Simulation summary

MgHg3Se4 [P-43m], (100) surface by r²SCAN+rVV10 (remark: may be polar) → surface energy 1.34 J/m²
monoclinic Rb2ZrTe3 [P21/c, monoclinic] by r²SCAN+rVV10 → bulk modulus 16 GPa
Ti7SiN8 [Fm-3m] by r2SCAN → volume 9.3 Å³ per atom
monoclinic Ag2AuBr6 [P21/c, monoclinic] by r2SCAN → net moment 0.00 μB per atom
Ba6Hf5S16 [I4/mmm] by HSE06 → calculated band gap 1.34 eV
(021)-oriented orthorhombic La3Co2Al3 surface [Cmcm, orthorhombic] by r2SCAN → surface energy 1.00 J/m²
tetragonal Cs2CaH4 [I4/mmm, tetragonal], gap: HSE06 by the Bethe-Salpeter equation (on r²SCAN's bands) → binding energy of the lowest singlet exciton by the Bethe-Salpeter equation 0.860 eV, height of the first bright exciton above the lowest singlet 0.000 meV, separation of the lowest singlet from the first that isn't dark 0.000 meV, total oscillator strength of the first bright exciton 2.83 per nm³, best-polarised oscillator strength of the first bright exciton 4.2 per nm³, height of the lowest singlet exciton above the lowest triplet 320.1 meV
(101)-oriented chalcopyrite ZnSiSb2 surface by r2SCAN → surface energy 0.58 J/m²
LiMg2Ga [Fm-3m] by r2SCAN → density 2.87 g/cm³, energy above competing phases 3 meV/atom, cohesive energy 2.16 eV/atom, states at Fermi level 0.22 per eV per atom
Hf5NiSn3 [P63/mcm], (11-22) surface, no spin by PBEsol → work function 4.01 eV
trigonal SrY2Se3 [P-3m1, trigonal] by r2SCAN → net moment 0.00 μB per atom
monoclinic CuCdAlTe3 [Cm, monoclinic] by r²SCAN+rVV10 → binding energy of a hydrogen-like donor 15.9 meV, orbital radius of a hydrogen-like donor 42.5 Å, static permittivity that screens a point charge 10.6
tetragonal CdAs2 [I4122, tetragonal] by a search for surface states (r²SCAN) (remark: may differ on a face or cut of like energy) → calculated reach of empty surface states into the gap 0.00 eV, calculated reach of filled surface states into the gap 0.03 eV, calculated part of the gap that surface states fill 0.03 eV
Zr3AlC [Cmcm], dilute Si solute by r2SCAN → heat of solution of Si -2.09 eV, heat of solution of Si at saturation 0.34 eV, change of volume by one atom of Si -4.5 Å³
hexagonal BaSn3O7 [P-62c, hexagonal] by HSE06 → volume 14.3 Å³ per atom
Aurivillius-phase Bi2W2O9 [Pbcn, orthorhombic] by HSE06 → calculated band gap 3.47 eV [experimental value: Bi2W2O9 (aurivillius-like): band gap = 3.0 eV]
Cu3Au-type NiPt3 by r2SCAN → largest atomic moment 1.09 μB, magnetisation 0.00 T, size of the spin polarisation at Fermi level 0.00 %, lead of parallel spins over the best other order -23 meV per magnetic atom
orthorhombic LaScS3 [Pnma, orthorhombic] by HSE06 → net moment 0.00 μB per atom
(0001)-oriented hexagonal InZr3N2 surface [P63/mmc, hexagonal], sites: 1 by RPA, on RPBE's structures → adsorption energy of H in the RPA -1.36 eV
Magnéli phase V5O9 by r²SCANh → largest atomic moment 1.45 μB, magnetisation 0.58 T, lead of parallel spins over the best other order 3 meV per magnetic atom
orthorhombic InSbO4 [Cmmm, orthorhombic] by r²SCAN+rVV10 → density 6.80 g/cm³, energy above competing phases 24 meV/atom, cohesive energy 4.54 eV/atom [experimental value: InSbO4 (tetragonal, P42/mnm): density = 6.89 g/cm³ (calculated from lattice parameters)]
ZnNiSi2O6 [Pbca] by r²SCAN+U → shear modulus 64 GPa, Young's modulus 154 GPa
monoclinic Rb2Zr3Te6 [C2/m, monoclinic] by r2SCAN → volume 35.4 Å³ per atom
(100)-oriented monoclinic Cu2HgGeTe2Se2 surface [C2, monoclinic] by r2SCAN (remark: on (100), next to Cu and Se) → barrier to splitting gaseous H2 in r2SCAN 1.586 eV, energy of H2's fragments side by side in r2SCAN 1.51 eV, transition-state energy for splitting H2 in r2SCAN 1.59 eV